Simulation summary

Within HSE, Lu on Hf's site next to interstitial Li in monoclinic HfO2 [P21/c] is found to have a binding energy (positive if they attract) (Fermi level at the host's own trapped hole's level) of -0.06 eV, a binding energy (positive if they attract) (Fermi level at mid-gap) of 0.29 eV and a binding energy (positive if they attract) (between neutral defects) of 5.23 eV.
Within HSE, monoclinic Ca3Si8P14 (100) [P21/c] (P-terminated, with P, P and 2 Si beneath, from the bulk band edges) is found to have an ionization potential of 5.49 eV.
Within r²SCAN with HSE06 band edges, Si-site La in β-silicon carbide is found to have an emission width at 300 K (hole capture at charge -1) of 0.39 eV.
O-site C in tetragonal KNa2O(OH) [I4mm] (crystallographic site 2a located at 0, 0, 0.36) was studied in r²SCAN with HSE06 band edges, where its transition level above valence band (+2/+1) equals 1.16 eV, its transition level below conduction band (+2/+1) equals 2.69 eV, its transition level above valence band (+1/-1) equals 2.96 eV and its transition level below conduction band (+1/-1) equals 0.89 eV.
Within RPA+ on r²SCAN's orbitals, vacancy-assisted diffusion of substitutional Zn on B sites in zinc blende BAs (4- charge state) (remark: The guest and the vacancy have formal charges of one sign, so they may repel, and be kept together only by the definition; In r2SCAN a form with the empty site further from the guest, or the host further rearranged, lies up to 0.2 eV below the lowest compact form; The r2SCAN search in 216 sites also met a path whose top is at only about 3.1 eV; r2SCAN's gap at that k-point is only 0.31 eV in one structure, and the RPA is unsure at small gaps; this method missed its lab check) is found to have a migration barrier (in all three dimensions) of 3.85 eV.
Within DD-RSH-CAM, Zr on La's site in SrLaAsSe [R3m] is found to have a transition level above valence band (+1/0) of 1.45 eV and a transition level below conduction band (+1/0) of 0.02 eV.
Within r²SCAN+rVV10, orthorhombic BaIn2Se4 (011) [Fddd] (terminated by 4 Se, with In beneath, from the bulk band edges) is found to have an ionization potential of 6.15 eV.
Within r²SCAN, tetragonal LaCoSb2 (001) [P4/nmm] (terminated by 2 Sb, with La beneath) is found to have a work function of 5.08 eV.
Zn-site Cr in wurtzstannite copper zinc germanium sulfide was studied in HSE, where its transition level above valence band (0/-1) equals 1.46 eV and its transition level below conduction band (0/-1) equals 0.31 eV.
The (010) surface of Cu2SiTe3 [Cc] (ending in CuSiTe2 over Cu2Te2) was studied in r²SCAN+rVV10, where its theoretical gap at face equals 0.21 eV.
Within HSE, the (010) surface plane of triclinic CaMnP2O7 (calcium manganese pyrophosphate) [P-1] (terminated by 3 O, with Ca beneath, from the bulk band edges) is found to have an electron affinity of 1.68 eV.
Within HSE, orthorhombic Y3TaO7 (001) [Cmcm] (Y2O3-terminated, with 2 O beneath, from the bulk band edges) is found to have an electron affinity of 0.18 eV.
Within r²SCAN with HSE06 band edges, a P-site vacancy in hexagonal CaIn2P2 [P63/mmc] is found to have a zero phonon line (electron capture at charge 0) of 0.69 eV, a relaxation energy (electron capture at charge 0) of 0.29 eV, a mean phonon energy (electron capture at charge 0) of 21 meV, a lower bound on the Huang Rhys factor (electron capture at charge 0) of 13.7, a classical barrier to nonradiative capture (electron capture at charge 0) of 0.13 eV and an emission peak if radiative (electron capture at charge 0) of 0.40 eV.
Within r²SCAN with HSE06 band edges, interstitial H in zeta-niobium pentoxide (remark: further charges may be stable) is found to have a zero phonon line (hole capture at charge 0) of 3.62 eV, a relaxation energy (hole capture at charge 0) of 0.60 eV, a mean phonon energy (hole capture at charge 0) of 92 meV, a lower bound on the Huang Rhys factor (hole capture at charge 0) of 6.5, a classical barrier to nonradiative capture (hole capture at charge 0) of 3.81 eV and an emission peak if radiative (hole capture at charge 0) of 3.02 eV.
A configurationally random alloy of BiAsTe3 [R-3m] was studied in r²SCAN+rVV10, where its mean nearest neighbour distances (Bi–Te) equals 3.14 Å and its mean nearest neighbour distances (As–Te) equals 2.99 Å.
A neutral Zn vacancy in Zn5TeSe4 [I-4m2] (site 4e at 0 0 0.19, Zn-rich) was studied in r²SCAN, where its unrelaxed formation energy equals 3.10 eV and its change of net moment equals 0.0 μB.